DFT results

Q: What does r2SCAN+rVV10 give for O$_{2}$ adsorbate on the clean (111) surface of aluminum (coverage 0.91 per nm², reacted: split into 2 × O (on Al), 1 O-O bond opened)?
A: The ΔE$_{c}$,nl on adsorption (nonlocal dispersion term) is -0.12 eV.

Q: What does ωB97M-V//ωB97X-D3(BJ) give for gaseous GaH (name: gallium monohydride)?
A: The change in cation energy upon geometry optimization from the neutral structure is 0.00 eV.

Q: What does r2SCAN+rVV10 give for an unsupported 6-cation-layer (100) slab cleaved from ferroelectric o-HfO$_{2}$ (Pca21) (polar axis c, with 2 × (O replaced by 2 F) on each face per 25 Å² cell) (remark: not checked against measurements)?
A: The E$_{surf}$ (mean of both faces, relative to the crystal and free HF and H2O at 0 K) is -1.08 J/m2, the total energy referenced to the monoclinic (P21/c) bulk crystal and isolated HF and H$_{2}$O at T = 0 K is -238.9 meV per cation, the ΔE$_{bulk}$ of the parent phase relative to the m-phase (P21/c) is 44.8 meV per cation, the E(products) − E(reactants) per O replaced by 2 F when the clean slab reacts with HF and liberates H$_{2}$O is -2.417 eV, the absolute value of the vacuum-level discontinuity across the film is 0.00 eV and the ionisation potential shift relative to the clean slab (measured from the bulk valence band maximum, averaged over the two faces) is 1.42 eV.

Q: What does HSE give for interstitial W in 4H-SiC [P63mc] (4H polytype, charge +1, spin 1/2, about C3v symmetry, nucleus: W with 6 C at 2.19 to 2.31 Å and 6 Si at 2.21 to 2.55 Å, part of the defect and with the most spin) (remark: transition-metal guests' couplings missed their lab check; much of the isotropic part may be the PAW potential's error; the PAW potential made test molecules' isotropic parts too large; the orbital term is left out, and may be large; the isotropic part lacks core polarization; in a test radical the isotropic part was over 25% off the all-electron value)?
A: The ¹⁸³W isotropic hyperfine coupling constant is -93.1 MHz.

Q: What does r²SCAN give for an In atom (bonded to 5 O; 3.33 Å from the defect) at interstitial H (charge -1; as H on metal; nearest metals In at 1.7 Å, In at 3.0 Å, Ga at 3.2 Å, In at 3.3 Å and Zn at 3.6 Å) in low-density amorphous structure of InGaZnO$_{4}$ at 4.75 grams per cubic centimetre (remark: not checked against measurements; a learned potential made the glass; usually not the lowest form at this charge; without the cell's charged background, about 0.2 eV higher per unit of positive charge; with the core hole its sign may differ)?
A: The initial-state In 1s core-level shift (CLS) from the mean In binding energy in the defect-free film is -0.03 eV and the defect-induced initial-state shift in the In 1s binding energy of the same atom is 0.06 eV.

Q: What does transition-state theory on rev-vdW-DF2//r2SCAN+rVV10 give for the reaction Mo(cht)(CO)3 → C10H7MoO3* + H* (by C-H scission; Mo(cht)(CO)3 = tricarbonyl(cycloheptatriene)molybdenum) at a full inhibitor layer of bis(dimethylamino)dimethylsilane (bound by SiMe2(NMe2)2 → SiC4H12N* + C2H6N*; 1.3 per nm²), less one molecule per cell, on clean tungsten (110) surface (1.48 nm² cell, gas at 10 Pa) (remark: not checked against measurements; assumes that the H is carried off; with estimated vibrations)?
A: The log10(r$_{net}$ / s⁻¹) per site at 150 °C, competing reactions neglected is 4.2, the log10(r$_{net}$ / s⁻¹) per site at 250 °C, competing reactions neglected is 4.1 and the log10(r$_{net}$ / s⁻¹) per site at 350 °C, competing reactions neglected is 4.1.

Q: What does rev-vdW-DF2 give for the decomposition of surface-bound CH$_{3}$O to surface-bound CH$_{3}$ and oxygen adatom on Mo(110) (remark: this method missed its lab check; a stray imaginary mode, so a lower structure may lie near)?
A: The transition-state energy relative to the adsorbed reactant is 1.20 eV.

Task: estimate the rev-vdW-DF2 result for cyclopentadiene adsorbed on Ni/Si-terminated NiSi(111) (remark: this method missed its lab check).
Answer: adsorption energy E$_{ads}$ (negative = bound) -1.98 eV and formation energy with CH$_{4}$(g) and H$_{2}$(g) as reference states 4.02 eV